Simulation summary

* In2Al3As3P2 (R3m), at 4.5 GPa: r²SCAN change in volume -5.352 %